Calculations on WCl5/α-cristobalite SiO2(101) with 4.9 Si–CH3 nm⁻² (undissociated, 0.61 molecules/nm²) with r²SCAN+rVV10 (remark: at best metastable, as a reacted form is lower in r2SCAN+rVV10) yield a shortest adsorbate-surface Cl(ads)···Si(surf) contact (non-bonded) of 3.55 Å and a maximum change in W–Cl bond length upon adsorption of 0.078 Å.